Computed values

* Y3Ir5B2 in P4/mbm: r2SCAN plasma frequency 3.12 eV, rms Fermi velocity 5.08 ×10⁵ m/s, resistivity times mean free path 27.5 ×10⁻¹⁶ Ω m², lowest plasma frequency 2.60 eV, highest plasma frequency 3.95 eV, resistivity times mean free path along best axis 16.3 ×10⁻¹⁶ Ω m²
* Sc$_{5}$Ag$_{4}$Si$_{6}$ (scandium silver silicide) in Immm: r2SCAN plasma frequency 2.46 eV, rms Fermi velocity 3.12 ×10⁵ m/s, resistivity times mean free path 27.4 ×10⁻¹⁶ Ω m², lowest plasma frequency 1.94 eV, highest plasma frequency 2.77 eV, resistivity times mean free path along best axis 22.3 ×10⁻¹⁶ Ω m²
* Ba-Sr-Ir compound BaSr$_{3}$Ir in P2$_{1}$: r2SCAN+rVV10 plasma frequency 1.87 eV, rms Fermi velocity 3.18 ×10⁵ m/s, resistivity times mean free path 46.2 ×10⁻¹⁶ Ω m², lowest plasma frequency 1.62 eV, highest plasma frequency 2.13 eV, resistivity times mean free path along best axis 37.7 ×10⁻¹⁶ Ω m²
* Y$_{4}$Sb$_{2}$AsTe in P2/m: r2SCAN+rVV10 plasma frequency 3.66 eV, rms Fermi velocity 7.89 ×10⁵ m/s, resistivity times mean free path 29.1 ×10⁻¹⁶ Ω m², lowest plasma frequency 3.58 eV, highest plasma frequency 3.72 eV, resistivity times mean free path along best axis 28.5 ×10⁻¹⁶ Ω m²
* Cr$_{4}$SnTe$_{8}$ (chromium tin telluride) in R$\bar{3}$m: r2SCAN+rVV10 plasma frequency 2.32 eV, rms Fermi velocity 4.11 ×10⁵ m/s, resistivity times mean free path 41.9 ×10⁻¹⁶ Ω m², lowest plasma frequency 1.51 eV, highest plasma frequency 2.64 eV, resistivity times mean free path along best axis 33.1 ×10⁻¹⁶ Ω m²
* Ag-Au compound Ag$_{2}$Au in I4/mmm: r2SCAN plasma frequency 8.53 eV, rms Fermi velocity 13.5 ×10⁵ m/s, resistivity times mean free path 9.39 ×10⁻¹⁶ Ω m², lowest plasma frequency 8.07 eV, highest plasma frequency 8.76 eV, resistivity times mean free path along best axis 8.85 ×10⁻¹⁶ Ω m²
* Mg-In-Ga compound MgIn$_{12}$Ga$_{7}$ in R$\bar{3}$: r2SCAN plasma frequency 5.56 eV, rms Fermi velocity 8.47 ×10⁵ m/s, resistivity times mean free path 14.4 ×10⁻¹⁶ Ω m², lowest plasma frequency 5.36 eV, highest plasma frequency 5.65 eV, resistivity times mean free path along best axis 14.1 ×10⁻¹⁶ Ω m²
* BaRhGa in P4/nmm: r2SCAN+rVV10 plasma frequency 1.00 eV, rms Fermi velocity 2.46 ×10⁵ m/s, resistivity times mean free path 130 ×10⁻¹⁶ Ω m², lowest plasma frequency 0.81 eV, highest plasma frequency 1.09 eV, resistivity times mean free path along best axis 113 ×10⁻¹⁶ Ω m²
* Ca-Au-Ga-Sn compound Ca$_{2}$Au$_{3}$Ga$_{4}$Sn in P$\bar{4}$m2: r2SCAN plasma frequency 5.36 eV, rms Fermi velocity 7.99 ×10⁵ m/s, resistivity times mean free path 14.1 ×10⁻¹⁶ Ω m², lowest plasma frequency 4.37 eV, highest plasma frequency 5.79 eV, resistivity times mean free path along best axis 12.1 ×10⁻¹⁶ Ω m²
* Ti-Ag compound Ti$_{4}$Ag$_{3}$ in I4/mmm: r2SCAN plasma frequency 4.00 eV, rms Fermi velocity 4.55 ×10⁵ m/s, resistivity times mean free path 15.7 ×10⁻¹⁶ Ω m², lowest plasma frequency 3.89 eV, highest plasma frequency 4.20 eV, resistivity times mean free path along best axis 13.1 ×10⁻¹⁶ Ω m²
* La$_{2}$YSi$_{2}$ (lanthanum yttrium silicide) in P4/mbm: r2SCAN plasma frequency 1.96 eV, rms Fermi velocity 2.55 ×10⁵ m/s, resistivity times mean free path 35.5 ×10⁻¹⁶ Ω m², lowest plasma frequency 1.89 eV, highest plasma frequency 2.00 eV, resistivity times mean free path along best axis 33.8 ×10⁻¹⁶ Ω m²
* Y-Cu-Ga compound YCuGa$_{3}$ in I$\bar{4}$m2: r2SCAN plasma frequency 4.49 eV, rms Fermi velocity 8.36 ×10⁵ m/s, resistivity times mean free path 21.8 ×10⁻¹⁶ Ω m², lowest plasma frequency 3.37 eV, highest plasma frequency 4.95 eV, resistivity times mean free path along best axis 19.1 ×10⁻¹⁶ Ω m²